Simulation summary

gaseous Sc(NCO)3, name: tris(isocyanato)scandium by r2SCAN-D4//ωB97X-D3(BJ) (remark: not checked against measurements) => vertical ionization energy 9.83 eV, adiabatic ionization energy 9.93 eV, vertical electron affinity 1.57 eV, adiabatic electron affinity 1.86 eV, anion vertical detachment energy 2.25 eV
gaseous GeH3Cl, name: chlorogermane by B2GP-PLYP-D3(BJ)//ωB97X-D3(BJ) => vertical ionization energy 11.31 eV
gaseous TiEt, name: ethyltitanium by PBE0-D3(BJ)//ωB97X-D3(BJ) (remark: not checked against measurements) => vertical ionization energy 6.35 eV, adiabatic ionization energy (the cation is rearranged) 6.01 eV, vertical electron affinity 0.55 eV, adiabatic electron affinity 0.58 eV, anion vertical detachment energy 0.59 eV
gaseous SiMe(NCO), name: (isocyanato)(methyl)silicon by B2GP-PLYP-D3(BJ)//ωB97X-D3(BJ) (remark: not checked against measurements) => vertical ionization energy 8.62 eV, adiabatic ionization energy 8.20 eV, vertical electron affinity 0.65 eV, adiabatic electron affinity 0.86 eV, anion vertical detachment energy 1.03 eV